DFT results

With r2SCAN, we obtain for Sc2GaGe2 (P4/mbm) a ⟨ε2^inter⟩ (800–2500 nm) of 34.
With r²SCAN+rVV10, we obtain for BaPd2GeSe4 (I-42m) a lightness (L*) of 61, a colour parameter a* of -2, a b* of 10 and a chroma (C*ab) of 10.
With r2SCAN, we obtain for BiAlCrO6 (P42nm) a mean atomic volume of 10.6 Å³/atom.
With r2SCAN, we obtain for Zr2Ag (I4/mmm) a Re εr at 633 nm wavelength of -0.12 and an imaginary part of the dielectric function at 633 nm of 25.